Calculated properties

crystal  space group  method  result
Tb5Si3C  P63/mcm  DFT (r2SCAN)  mass per unit volume 7.32 g/cc
Ca8Bi3Sb3  C2  r2SCAN+rVV10  bismuth 6s occupation number per atom 1.8; bismuth 6s band centre (filled states only, Fermi level at zero) -10.01 eV; bismuth 6p occupation number per atom 4.7; bismuth 6p band centre (filled states only, Fermi level at zero) -1.32 eV; antimony 5s occupation number per atom 1.8; antimony 5s band centre (filled states only, Fermi level at zero) -8.33 eV
CuLuB₅O₁₀  Ibam  hybrid DFT (HSE06)  calculated smallest direct band-gap energy Eg,dir 4.61 eV
AlHg₂LiS₄  I-4  r2SCAN shifted to the HSE06 gap  calculated onset–gap separation (E_onset − E_gap) 0.04 eV; photon energy at which the direct absorption coefficient reaches 10 μm⁻¹ 3.41 eV; α_dir(589 nm) 0.00 per μm; ideal PCE at 0.5 μm absorber thickness (direct transitions only) 12.2 %
C₁₀H₁₀Br₄  P2₁/c  r2SCAN+rVV10  average Bader charge of C -0.01 e; average Bader charge of H 0.09 e; average Bader charge of Br -0.18 e
TlK₂SbCl₆  R3  r2SCAN+rVV10 shifted to the HSE06 gap  ordinary index no at 589 nm (E ⊥ c) 2.00; refractive index for 589 nm light polarised parallel to the c-axis 1.97
CuRhTe4  P2/m  r2SCAN+rVV10  ε2 at 0.5 eV excluding the intraband (Drude) term 16; ε2 at 0.75 eV excluding the intraband (Drude) term 34; ε2 at 1 eV excluding the intraband (Drude) term 32; ε2 at 1.25 eV excluding the intraband (Drude) term 27; ε2 at 1.5 eV excluding the intraband (Drude) term 25; ε2 at 2 eV excluding the intraband (Drude) term 25
Ta₂Ba₂S₇  C2/m  r2SCAN+rVV10  volume per atom 32.1 Å³ per atom